Relaxed structures from a DFT study of interstitial Na at the threading edge (a-type) dislocation in ZnO (P63mc)

They can include metastable forms and reference structures, such as a clean host or a free molecule. Learned potentials proposed many of the starting structures, and made any amorphous part.

The defect in the dipole's cell (NaO340Zn340), relaxed in r2SCAN:
681
Lattice="27.3351 0 0 1.646 28.0585 -0.0001 0 0 10.4225" pbc="T T T"
Zn 19.64 0.184 0.002
Zn 19.791 16.905 0.037
Zn 22.825 16.897 0.039
Zn 21.309 19.623 0.04
Zn 15.532 20.368 0.001
Zn 27.076 20.365 0.001
Zn 19.596 25.522 0.019
Zn 22.98 25.504 0.02
Zn 18.549 20.175 0.061
Zn 24.057 20.166 0.059
Zn 21.289 22.661 0.069
O 3.348 8.892 1.944
O 9.117 9.223 1.936
O 6.182 9.278 1.925
O 1.612 11.708 1.95
O 4.563 12.01 1.938
O 10.739 11.968 1.943
O 7.666 12.125 1.945
O 21.312 14.083 1.949
O 18.258 14.213 1.949
O 24.367 14.213 1.949
O 21.304 19.713 1.889
O 16.265 0.241 1.989
O 19.641 0.16 1.992
O 23.021 0.191 1.988
O 26.47 0.348 1.979
O 12.829 0.447 1.982
O 2.586 0.531 1.979
O 9.404 0.64 1.984
O 6.012 0.67 1.983
O 17.967 2.911 1.979
O 21.33 2.882 1.978
O 24.714 2.94 1.976
O 14.583 3.027 1.978
O 0.813 3.091 1.974
O 11.149 3.243 1.981
O 4.268 3.304 1.98
O 7.707 3.465 1.994
O 19.669 5.627 1.97
O 22.999 5.633 1.969
O 16.338 5.7 1.969
O 26.353 5.72 1.967
O 2.42 5.899 1.966
O 12.974 5.855 1.969
O 9.534 6.144 1.981
O 5.886 6.218 1.982
O 21.325 8.425 1.962
O 18.143 8.475 1.961
O 24.511 8.482 1.96
O 15.008 8.624 1.957
O 27.65 8.644 1.955
O 11.966 8.847 1.95
O 19.764 11.278 1.958
O 22.871 11.28 1.958
O 16.692 11.43 1.955
O 25.945 11.438 1.954
O 13.687 11.681 1.952
O 15.281 14.519 1.957
O 27.343 14.532 1.956
O 3.004 14.785 1.95
O 12.29 14.758 1.952
O 6.091 14.928 1.953
O 9.225 14.918 1.954
O 19.792 16.932 1.981
O 22.822 16.928 1.982
O 16.867 17.357 1.956
O 25.749 17.356 1.955
O 1.43 17.582 1.959
O 13.855 17.569 1.96
O 4.515 17.723 1.958
O 10.786 17.714 1.959
O 7.654 17.767 1.959
O 18.558 20.205 2.025
O 24.047 20.196 2.022
O 15.539 20.368 1.968
O 27.068 20.362 1.966
O 2.861 20.486 1.962
O 12.428 20.488 1.963
O 6.049 20.552 1.963
O 9.252 20.553 1.964
O 17.68 22.982 1.958
O 24.91 22.96 1.955
O 14.321 23.147 1.975
O 28.288 23.116 1.973
O 4.315 23.242 1.971
O 7.653 23.29 1.971
O 10.982 23.259 1.972
O 19.599 25.497 2.017
O 22.978 25.477 2.016
O 16.142 25.731 1.987
O 26.447 25.676 1.985
O 2.553 25.849 1.977
O 12.726 25.915 1.98
O 5.964 25.977 1.977
O 9.344 26 1.978
O 21.289 22.643 2.087
Zn 19.272 22.017 2.538
Zn 23.315 22.001 2.539
Zn 19.641 2.047 2.601
Zn 16.248 2.132 2.597
Zn 23.034 2.079 2.598
Zn 26.467 2.23 2.595
Zn 12.817 2.334 2.596
Zn 2.587 2.416 2.594
Zn 9.382 2.536 2.596
Zn 6.021 2.564 2.596
Zn 17.987 4.785 2.596
Zn 21.335 4.756 2.597
Zn 24.695 4.815 2.594
Zn 14.623 4.903 2.593
Zn 0.757 4.964 2.591
Zn 11.201 5.117 2.595
Zn 4.209 5.177 2.595
Zn 7.703 5.369 2.598
Zn 19.72 7.489 2.599
Zn 22.935 7.495 2.599
Zn 16.529 7.556 2.598
Zn 26.131 7.574 2.596
Zn 1.923 7.714 2.592
Zn 13.406 7.682 2.594
Zn 4.923 7.916 2.588
Zn 10.388 7.87 2.592
Zn 18.178 10.325 2.6
Zn 21.319 10.276 2.601
Zn 24.461 10.332 2.6
Zn 15.099 10.475 2.595
Zn 27.543 10.494 2.594
Zn 3.206 10.739 2.583
Zn 12.1 10.698 2.585
Zn 6.144 11.101 2.597
Zn 9.157 11.054 2.601
Zn 19.742 13.117 2.599
Zn 22.882 13.118 2.599
Zn 16.661 13.272 2.594
Zn 25.968 13.28 2.594
Zn 13.688 13.535 2.588
Zn 1.607 13.561 2.587
Zn 4.595 13.847 2.595
Zn 10.702 13.808 2.596
Zn 7.654 13.958 2.603
Zn 21.306 15.892 2.624
Zn 18.169 16.037 2.596
Zn 24.448 16.037 2.596
Zn 15.267 16.376 2.592
Zn 27.354 16.388 2.592
Zn 3.024 16.632 2.597
Zn 12.266 16.607 2.598
Zn 6.098 16.774 2.601
Zn 9.203 16.764 2.602
Zn 19.774 18.757 2.554
Zn 22.83 18.752 2.556
Zn 16.955 19.207 2.618
Zn 25.651 19.204 2.617
Zn 1.343 19.436 2.597
Zn 13.937 19.424 2.598
Zn 4.475 19.579 2.597
Zn 7.65 19.624 2.598
Zn 10.82 19.57 2.598
Zn 15.952 22.199 2.59
Zn 26.643 22.19 2.589
Zn 2.665 22.344 2.588
Zn 12.623 22.345 2.59
Zn 5.996 22.417 2.592
Zn 9.309 22.418 2.593
Zn 21.284 24.583 2.612
Zn 17.804 24.849 2.609
Zn 24.77 24.824 2.608
Zn 14.386 25.022 2.596
Zn 28.212 24.989 2.595
Zn 4.29 25.116 2.593
Zn 11.013 25.131 2.596
Zn 7.659 25.163 2.595
Zn 19.583 27.407 2.604
Zn 22.981 27.386 2.605
Zn 16.141 27.618 2.6
Zn 26.432 27.56 2.6
Zn 2.55 27.73 2.595
Zn 12.717 27.801 2.596
Zn 5.975 27.86 2.595
Zn 9.346 27.881 2.598
Zn 7.631 8.375 2.767
Na 21.289 20.798 3.71
O 4.903 7.914 4.542
O 10.393 7.868 4.55
O 3.211 10.741 4.549
O 6.163 11.055 4.543
O 19.881 18.839 4.546
O 22.724 18.829 4.546
O 19.642 2.069 4.589
O 23.037 2.105 4.585
O 16.247 2.155 4.587
O 26.464 2.25 4.582
O 12.819 2.348 4.587
O 2.585 2.435 4.584
O 9.387 2.535 4.591
O 6.017 2.564 4.59
O 17.989 4.803 4.577
O 21.335 4.776 4.577
O 24.693 4.838 4.575
O 14.625 4.921 4.576
O 0.753 4.983 4.574
O 11.201 5.131 4.583
O 4.213 5.194 4.582
O 7.71 5.329 4.6
O 19.721 7.502 4.567
O 22.932 7.509 4.566
O 16.533 7.564 4.564
O 26.125 7.585 4.561
O 1.914 7.718 4.553
O 13.41 7.685 4.557
O 7.616 8.063 4.604
O 18.176 10.331 4.564
O 21.317 10.287 4.565
O 24.46 10.34 4.563
O 15.095 10.472 4.56
O 27.545 10.493 4.558
O 12.09 10.695 4.553
O 9.133 10.999 4.55
O 19.743 13.13 4.561
O 22.88 13.132 4.561
O 16.658 13.274 4.559
O 25.971 13.284 4.558
O 13.677 13.526 4.558
O 1.617 13.555 4.556
O 4.61 13.828 4.553
O 10.685 13.786 4.557
O 7.653 13.934 4.556
O 21.305 15.931 4.577
O 18.181 16.054 4.556
O 24.436 16.053 4.556
O 15.266 16.366 4.563
O 27.353 16.38 4.562
O 3.028 16.621 4.563
O 12.26 16.593 4.565
O 6.1 16.763 4.563
O 9.199 16.751 4.564
O 17.013 19.2 4.585
O 25.592 19.2 4.584
O 1.318 19.427 4.571
O 13.961 19.413 4.572
O 4.466 19.573 4.57
O 7.65 19.619 4.57
O 10.827 19.562 4.571
O 19.456 21.942 4.591
O 23.129 21.93 4.588
O 16.004 22.193 4.593
O 26.592 22.188 4.592
O 2.649 22.345 4.58
O 12.639 22.343 4.581
O 5.991 22.42 4.577
O 9.313 22.419 4.578
O 21.283 24.66 4.626
O 17.828 24.817 4.608
O 24.746 24.795 4.607
O 14.399 25.023 4.588
O 28.2 24.996 4.587
O 4.284 25.126 4.582
O 11.018 25.138 4.583
O 7.658 25.172 4.582
O 19.576 27.437 4.601
O 22.987 27.417 4.6
O 16.147 27.621 4.594
O 26.425 27.567 4.592
O 2.545 27.748 4.585
O 12.722 27.808 4.588
O 5.972 27.872 4.585
O 9.346 27.89 4.587
Zn 5.942 6.267 5.141
Zn 19.64 0.194 5.215
Zn 23.03 0.228 5.209
Zn 16.254 0.277 5.209
Zn 26.469 0.372 5.203
Zn 12.828 0.465 5.203
Zn 2.587 0.554 5.199
Zn 9.404 0.649 5.2
Zn 6.011 0.68 5.2
Zn 17.964 2.933 5.202
Zn 21.332 2.905 5.203
Zn 24.719 2.966 5.198
Zn 0.817 3.114 5.194
Zn 14.576 3.05 5.197
Zn 4.274 3.328 5.191
Zn 11.145 3.26 5.193
Zn 7.706 3.446 5.195
Zn 19.668 5.637 5.196
Zn 23.002 5.644 5.194
Zn 16.331 5.707 5.189
Zn 26.362 5.729 5.184
Zn 2.442 5.907 5.166
Zn 12.956 5.861 5.173
Zn 9.497 6.166 5.152
Zn 21.325 8.425 5.201
Zn 18.142 8.471 5.2
Zn 24.511 8.479 5.198
Zn 15.007 8.614 5.196
Zn 27.648 8.634 5.194
Zn 11.97 8.838 5.191
Zn 3.335 8.887 5.187
Zn 6.185 9.239 5.196
Zn 9.093 9.173 5.205
Zn 19.76 11.275 5.206
Zn 22.874 11.277 5.206
Zn 16.682 11.42 5.202
Zn 25.953 11.43 5.202
Zn 1.618 11.697 5.192
Zn 13.677 11.667 5.193
Zn 10.722 11.943 5.194
Zn 4.575 11.99 5.192
Zn 7.665 12.106 5.203
Zn 21.311 14.08 5.221
Zn 18.244 14.204 5.209
Zn 24.379 14.204 5.209
Zn 15.26 14.504 5.194
Zn 27.362 14.52 5.194
Zn 12.272 14.741 5.2
Zn 3.02 14.771 5.199
Zn 6.096 14.919 5.204
Zn 9.218 14.907 5.205
Zn 22.856 16.945 5.172
Zn 19.758 16.951 5.172
Zn 16.837 17.346 5.214
Zn 25.775 17.348 5.214
Zn 1.442 17.573 5.207
Zn 13.841 17.558 5.208
Zn 4.52 17.719 5.208
Zn 10.779 17.709 5.209
Zn 7.653 17.765 5.208
Zn 18.592 20.189 5.21
Zn 24.009 20.183 5.209
Zn 15.554 20.362 5.212
Zn 27.051 20.36 5.211
Zn 2.853 20.488 5.208
Zn 12.435 20.487 5.209
Zn 6.046 20.557 5.207
Zn 9.254 20.557 5.208
Zn 17.76 22.949 5.239
Zn 24.827 22.93 5.241
Zn 28.266 23.127 5.209
Zn 14.343 23.153 5.208
Zn 4.308 23.255 5.204
Zn 7.653 23.302 5.204
Zn 10.99 23.268 5.205
Zn 22.994 25.542 5.228
Zn 19.581 25.561 5.228
Zn 16.149 25.739 5.212
Zn 26.439 25.689 5.213
Zn 2.55 25.869 5.204
Zn 12.73 25.927 5.204
Zn 5.963 25.994 5.202
Zn 9.346 26.013 5.202
Zn 21.283 22.867 5.366
Zn 21.305 19.193 5.766
O 9.117 9.223 7.147
O 6.182 9.278 7.137
O 4.562 12.01 7.15
O 19.817 17.032 7.132
O 22.8 17.021 7.131
O 16.265 0.244 7.201
O 19.641 0.165 7.204
O 23.021 0.193 7.2
O 26.463 0.339 7.192
O 12.835 0.439 7.195
O 2.583 0.527 7.19
O 9.406 0.637 7.196
O 6.012 0.668 7.195
O 17.966 2.913 7.19
O 21.331 2.884 7.19
O 24.715 2.941 7.188
O 14.582 3.029 7.19
O 0.811 3.089 7.186
O 11.151 3.24 7.193
O 4.267 3.302 7.192
O 7.708 3.463 7.206
O 19.669 5.63 7.182
O 22.999 5.636 7.181
O 16.338 5.703 7.181
O 26.352 5.722 7.179
O 2.418 5.899 7.178
O 12.974 5.856 7.181
O 9.535 6.143 7.192
O 5.885 6.217 7.194
O 21.325 8.431 7.173
O 18.144 8.481 7.173
O 24.51 8.488 7.172
O 15.01 8.629 7.17
O 27.648 8.649 7.167
O 11.966 8.848 7.162
O 3.348 8.892 7.156
O 19.767 11.292 7.168
O 22.869 11.293 7.168
O 16.698 11.442 7.168
O 25.94 11.45 7.167
O 1.611 11.709 7.161
O 13.688 11.681 7.163
O 10.739 11.968 7.154
O 7.666 12.125 7.156
O 21.312 14.117 7.172
O 18.272 14.242 7.166
O 24.354 14.239 7.165
O 15.283 14.52 7.165
O 27.342 14.533 7.164
O 3.002 14.785 7.162
O 12.292 14.758 7.164
O 6.091 14.928 7.164
O 9.225 14.918 7.165
O 16.871 17.355 7.181
O 25.744 17.353 7.18
O 1.424 17.58 7.171
O 13.861 17.568 7.173
O 4.512 17.723 7.171
O 10.789 17.714 7.172
O 7.654 17.767 7.171
O 18.565 20.178 7.167
O 24.041 20.168 7.165
O 15.542 20.368 7.174
O 27.066 20.362 7.172
O 2.857 20.485 7.172
O 12.432 20.486 7.174
O 6.048 20.552 7.174
O 9.253 20.553 7.174
O 17.784 22.916 7.225
O 24.801 22.892 7.225
O 14.346 23.138 7.19
O 28.262 23.106 7.188
O 4.307 23.238 7.184
O 7.653 23.289 7.183
O 10.99 23.255 7.185
O 19.609 25.511 7.223
O 22.967 25.492 7.222
O 16.163 25.709 7.201
O 26.425 25.653 7.2
O 2.545 25.842 7.19
O 12.734 25.908 7.192
O 5.962 25.974 7.188
O 9.346 25.997 7.19
O 21.288 22.704 7.301
O 21.31 19.872 7.466
Zn 16.247 2.133 7.81
Zn 19.641 2.051 7.812
Zn 23.036 2.081 7.811
Zn 26.465 2.224 7.807
Zn 12.819 2.329 7.807
Zn 2.585 2.414 7.805
Zn 9.383 2.533 7.807
Zn 6.02 2.562 7.807
Zn 17.987 4.787 7.807
Zn 21.336 4.758 7.808
Zn 24.695 4.817 7.806
Zn 14.623 4.904 7.805
Zn 0.756 4.962 7.802
Zn 11.202 5.115 7.806
Zn 4.208 5.176 7.806
Zn 7.703 5.368 7.809
Zn 19.72 7.493 7.81
Zn 22.934 7.499 7.81
Zn 16.531 7.559 7.809
Zn 26.13 7.577 7.807
Zn 1.921 7.715 7.802
Zn 13.408 7.684 7.805
Zn 4.922 7.916 7.799
Zn 10.389 7.869 7.803
Zn 18.182 10.333 7.81
Zn 21.319 10.283 7.811
Zn 24.457 10.339 7.81
Zn 15.105 10.482 7.806
Zn 27.538 10.499 7.805
Zn 3.205 10.739 7.794
Zn 12.101 10.699 7.797
Zn 6.144 11.101 7.808
Zn 9.157 11.054 7.812
Zn 19.749 13.131 7.812
Zn 22.876 13.132 7.812
Zn 16.675 13.289 7.804
Zn 25.955 13.296 7.804
Zn 13.692 13.536 7.8
Zn 1.604 13.562 7.799
Zn 4.594 13.847 7.807
Zn 10.704 13.809 7.807
Zn 7.655 13.959 7.814
Zn 21.305 15.95 7.799
Zn 18.226 16.077 7.8
Zn 24.394 16.073 7.801
Zn 15.275 16.373 7.81
Zn 27.348 16.384 7.809
Zn 3.02 16.633 7.809
Zn 12.271 16.607 7.809
Zn 6.097 16.775 7.812
Zn 9.204 16.765 7.813
Zn 16.964 19.217 7.816
Zn 25.644 19.213 7.815
Zn 1.338 19.437 7.808
Zn 13.943 19.425 7.809
Zn 4.472 19.581 7.807
Zn 7.651 19.625 7.808
Zn 10.823 19.571 7.808
Zn 23.106 21.834 7.819
Zn 19.468 21.857 7.822
Zn 16.002 22.194 7.786
Zn 26.591 22.184 7.783
Zn 2.649 22.342 7.796
Zn 12.639 22.343 7.798
Zn 5.992 22.417 7.801
Zn 9.313 22.418 7.802
Zn 17.834 24.804 7.81
Zn 24.739 24.778 7.81
Zn 14.398 25.014 7.807
Zn 28.201 24.98 7.805
Zn 4.285 25.113 7.804
Zn 11.018 25.129 7.806
Zn 7.659 25.162 7.806
Zn 19.581 27.414 7.822
Zn 22.983 27.393 7.822
Zn 26.424 27.542 7.811
Zn 16.148 27.601 7.81
Zn 2.546 27.725 7.806
Zn 12.721 27.796 7.807
Zn 5.974 27.858 7.806
Zn 9.347 27.879 7.809
Zn 19.732 18.805 7.918
Zn 22.879 18.791 7.916
Zn 21.284 24.626 7.877
Zn 7.631 8.376 7.978
O 16.25 2.146 9.8
O 19.642 2.06 9.8
O 23.034 2.096 9.798
O 26.463 2.249 9.793
O 12.82 2.347 9.797
O 2.585 2.435 9.795
O 9.387 2.535 9.801
O 6.017 2.564 9.801
O 17.989 4.799 9.788
O 21.335 4.772 9.788
O 24.692 4.834 9.786
O 14.626 4.918 9.788
O 0.753 4.982 9.785
O 11.201 5.131 9.794
O 4.213 5.195 9.793
O 7.71 5.329 9.811
O 19.721 7.499 9.778
O 22.932 7.506 9.777
O 16.533 7.561 9.774
O 26.125 7.582 9.772
O 1.914 7.717 9.763
O 13.41 7.684 9.768
O 4.903 7.914 9.753
O 10.394 7.868 9.761
O 7.617 8.063 9.815
O 18.175 10.328 9.773
O 21.317 10.283 9.775
O 24.461 10.336 9.773
O 15.095 10.471 9.77
O 27.545 10.491 9.768
O 3.211 10.74 9.76
O 12.091 10.694 9.765
O 9.133 10.999 9.761
O 6.163 11.055 9.754
O 19.738 13.12 9.772
O 22.884 13.123 9.772
O 16.655 13.271 9.767
O 25.973 13.28 9.767
O 13.677 13.526 9.77
O 1.617 13.554 9.768
O 4.61 13.828 9.764
O 10.686 13.785 9.768
O 7.654 13.934 9.767
O 21.306 15.915 9.757
O 18.202 16.049 9.76
O 24.417 16.048 9.76
O 15.272 16.364 9.779
O 27.349 16.378 9.778
O 3.027 16.62 9.774
O 12.262 16.593 9.776
O 6.101 16.762 9.774
O 9.2 16.75 9.775
O 19.751 18.75 9.834
O 22.86 18.739 9.831
O 16.984 19.211 9.79
O 25.625 19.209 9.788
O 1.334 19.425 9.782
O 13.947 19.412 9.783
O 4.471 19.572 9.78
O 7.651 19.618 9.781
O 10.823 19.561 9.781
O 15.981 22.19 9.792
O 26.614 22.185 9.79
O 2.655 22.345 9.788
O 12.633 22.343 9.789
O 5.993 22.42 9.787
O 9.312 22.42 9.788
O 17.829 24.823 9.809
O 24.744 24.8 9.809
O 14.397 25.027 9.799
O 28.201 25 9.797
O 4.284 25.128 9.792
O 11.017 25.14 9.794
O 7.658 25.173 9.792
O 19.582 27.41 9.819
O 22.981 27.391 9.819
O 16.148 27.621 9.803
O 26.424 27.567 9.801
O 2.545 27.749 9.795
O 12.722 27.81 9.798
O 5.972 27.873 9.795
O 9.346 27.891 9.797
O 19.437 21.885 9.862
O 23.141 21.868 9.862
O 21.284 24.569 9.88
Zn 23.023 0.216 10.419
Zn 16.261 0.264 10.419
Zn 26.468 0.371 10.412
Zn 12.829 0.465 10.412
Zn 2.587 0.555 10.41
Zn 9.404 0.65 10.411
Zn 6.011 0.681 10.411
Zn 17.965 2.929 10.413
Zn 21.331 2.901 10.414
Zn 14.579 3.046 10.408
Zn 24.716 2.961 10.409
Zn 0.816 3.113 10.404
Zn 4.274 3.328 10.401
Zn 11.146 3.26 10.403
Zn 7.707 3.447 10.405
Zn 19.668 5.634 10.407
Zn 23.001 5.641 10.405
Zn 16.332 5.704 10.4
Zn 26.361 5.727 10.395
Zn 2.442 5.907 10.376
Zn 12.957 5.859 10.384
Zn 9.497 6.165 10.363
Zn 5.942 6.267 10.352
Zn 21.325 8.422 10.412
Zn 18.142 8.469 10.41
Zn 24.511 8.476 10.409
Zn 15.008 8.613 10.406
Zn 27.648 8.633 10.404
Zn 11.971 8.837 10.402
Zn 3.335 8.887 10.398
Zn 6.185 9.239 10.407
Zn 9.094 9.173 10.416
Zn 19.759 11.268 10.418
Zn 22.874 11.27 10.418
Zn 16.682 11.418 10.411
Zn 25.953 11.428 10.411
Zn 1.617 11.696 10.403
Zn 13.678 11.666 10.404
Zn 10.722 11.942 10.405
Zn 4.575 11.989 10.403
Zn 7.665 12.106 10.414
Zn 21.31 14.07 10.417
Zn 18.242 14.203 10.412
Zn 24.381 14.202 10.413
Zn 15.262 14.503 10.407
Zn 27.361 14.518 10.407
Zn 12.272 14.741 10.41
Zn 3.02 14.77 10.409
Zn 6.096 14.918 10.415
Zn 9.218 14.907 10.415
Zn 16.858 17.346 10.405
Zn 25.757 17.347 10.405
Zn 1.439 17.571 10.417
Zn 13.845 17.556 10.417
Zn 4.519 17.718 10.418
Zn 10.781 17.708 10.419
Zn 7.653 17.765 10.419
Zn 2.862 20.49 10.419
Zn 12.427 20.489 10.42
Zn 6.049 20.558 10.418
Zn 9.252 20.558 10.419
Zn 17.737 22.949 10.383
Zn 24.849 22.927 10.38
Zn 28.275 23.131 10.414
Zn 14.334 23.157 10.414
Zn 4.311 23.257 10.413
Zn 7.653 23.304 10.414
Zn 10.987 23.27 10.414
Zn 16.151 25.739 10.418
Zn 26.436 25.688 10.418
Zn 2.55 25.872 10.414
Zn 12.729 25.93 10.414
Zn 5.963 25.995 10.412
Zn 9.345 26.014 10.413
